Simulation summary

Sr5Zr3F22 in P21212 by HSE06 → computed energy gap 7.83 eV
ZrAuAl in F-43m by r2SCAN → electron effective mass for density of states calculations 1.1 m₀, Nc at 300 K 3.1e+19 cm⁻³, spacing of the two lowest CBs 0.78 eV, mh 0.48 m₀, effective hole mass for density of states calculations 1.7 m₀, NV (300 K) 5.6e+19 cm⁻³
MgRu2Al10 in Cmcm by r2SCAN → interband ε2 at 0.5 eV 64, interband ε2 at 0.75 eV 42, interband ε2 at 1 eV 34, interband ε2 at 1.25 eV 32, interband ε2 at 1.5 eV 29, interband ε2 at 2 eV 28
Gd5Lu3O12 in I212121 by HSE06 → computed direct band gap 5.04 eV
LaOS in I4/mmm by r2SCAN → electron occupation of the 5d subshell per lanthanum atom 1.3, DOS-weighted average of E − E_VBM over occupied La 5d states -3.31 eV, electron occupation of the 4f subshell per lanthanum atom 0.2, DOS-weighted average of E − E_VBM over occupied La 4f states -2.39 eV, electron occupation of the 2p subshell per oxygen atom 4.7, DOS-weighted average of E − E_VBM over occupied O 2p states -2.89 eV
C13H8Br3CuN2O in Pc by r2SCAN + SOC → spin-splitting energy ΔE (VB) 56 meV, spin splitting of the conduction band 0.00 meV
ordered Rb0.5Na1.5CuAs in Pm by r2SCAN shifted to the HSE06 gap → refractive index extrapolated to infinite wavelength 2.78, electronic contribution to the dielectric constant 7.73, refractive index at 589 nm 3.37, double refraction at long wavelengths 0.699, Δn(589 nm) 1.282, direct optical absorption onset E_onset at 1 μm⁻¹ 1.44 eV
Mg4RhPt in C2/m by r2SCAN → elastic stiffness C44 65.4 GPa, elastic stiffness C55 57.3 GPa, elastic stiffness C66 71.6 GPa, elastic stiffness C15 -29.3 GPa, elastic stiffness C25 0.5 GPa, elastic stiffness C35 -1.6 GPa